Simulation summary

A Cl atom (bonded to Zn; accepting an H bond from O; one of 2 alike) of intact adsorbed ZnCl2 on hydroxylated α-Al2O3(0001) surface with 15.3 bridging OH groups per nm² (surface coverage 0.73 nm⁻²) was studied in PBEsol ΔSCF on r2SCAN+rVV10 geometries (remark: not checked against measurements), where its core-level Cl 2p3/2 binding-energy shift (relative to Cl bonded to Zn in gaseous ZnCl2) equals -3.61 eV.
A Cl atom (bonded to 3 Rh of the surface) of adsorbed atomic Cl on bare Rh(111) (coverage 1.01 per nm²) was studied in PBEsol ΔSCF on r2SCAN+rVV10 geometries (remark: not checked against measurements), where its core-level Cl 2p3/2 binding-energy shift (relative to Cl bonded to H in gaseous HCl, after adding the adsorbate-free surface's work function) equals -3.32 eV.
Within RPBE ΔSCF on r2SCAN+rVV10 geometries, a Cl atom (bonded to 3 Mo of the surface; one of 2 alike) of reacted Cl2 (split into 2 × Cl (on Mo)) on clean (110) surface of molybdenum (surface coverage 0.89 nm⁻²) (remark: not checked against measurements; other products may be lower) is found to have a core-level Cl 2p3/2 binding-energy shift (relative to Cl bonded to Cl in gaseous Cl2, after adding the adsorbate-free surface's work function) of -3.93 eV.
A Cl atom (bonded to Zr; one of 4 alike) of intact adsorbed ZrCl4 on silicon (100) surface (2×1) whose dimers each carry one hydrogen atom and one NH2 group, with all the groups on the same side of the row (surface coverage 0.85 nm⁻²) was studied in HSE06 ΔSCF on r2SCAN+rVV10 geometries (remark: not checked against measurements), where its core-level Cl 2p3/2 binding-energy shift (relative to Cl bonded to Zr in gaseous ZrCl4) equals -3.35 eV.